Simulation summary

HSE06+D3 gives a freestanding sheet of Sc2S3 (P-3m1) (3L) an electron band mass of 0.72 m_e.
rVV10 gives AuInTe2 (Pccm) (remark: doubtful: the gap is so narrow that the bands may be inverted) an electron band mass of 0.21 m_e.
DFT (LDA) predicts that InGeI3 (Cmcm) (remark: doubtful) has an electron band mass of 0.31 m_e.
WC gives CuAgAl2S2Te2 (P1) an electron band mass of 0.16 m_e.
HSE06+D3 gives a freestanding sheet of ScSCl (Pmmn) (1-layer slab) an electron band mass of 1.03 m_e.
DFT-PBEsol predicts that Ca2Ge3O8 (C2/m) has an electron band mass of 0.38 m_e.
DFT (r2SCAN) gives PbTiO3 (P21/m) an electron band mass of 0.86 m_e.
rev-vdW-DF2 gives a sheet of WMoTe4 (Cmm2) (2 layers) (remark: doubtful) an electron band mass of 0.43 m_e.
PBEsol+U gives Cu2GeS2Te (Imm2) an electron band mass of 0.24 m_e.
r2SCAN+rVV10+SOC gives Tl2Cu2HfSe4 (C2/m) (remark: doubtful) an electron band mass of 0.35 m_e.
hybrid DFT (HSE06) predicts that Ag2CdSiSeTe3 (Cm) has an electron band mass of 0.12 m_e.
DFT (r2SCAN) gives Sn2GeSiO8 (P2/m) an electron band mass of 0.26 m_e.
r2SCAN+SOC gives BaHAt (P4/nmm) an electron band mass of 0.50 m_e.
hybrid DFT (HSE06) gives RbTeS2 (P1) an electron band mass of 0.88 m_e.
DFT (LDA) predicts that SrAg2S2 (P-3m1) has an electron band mass of 0.12 m_e.
DFT (LDA) gives Ga2Ge2O7 (P21/c) an electron band mass of 0.29 m_e.
DFT (r2SCAN) gives Ba2Sc2Au2TeSe5 (Pm) an electron band mass of 0.55 m_e.
r2SCAN+SOC predicts that LaBiTe (Pnma) has an electron band mass of 0.44 m_e.
HISS gives Pb3CdSeTe3 (Amm2) an electron band mass of 0.20 m_e.
GLLB-SC predicts that a sheet of SnZrBr6 (C2/m) (2 layers) (remark: doubtful) has an electron band mass of 0.83 m_e.
DFT (LDA) predicts that Zr2S3OI4 (P1) has an electron band mass of 1.64 m_e.
DFT (LDA) predicts that Hf4ZrS4Se6 (Cm) (remark: doubtful) has an electron band mass of 0.52 m_e.
rMS-RPBEl gives LiBS2 (I-42d) an electron band mass of 0.43 m_e.
DFT (r2SCAN) predicts that CsK2CdF5 (Immm) has an electron band mass of 0.53 m_e.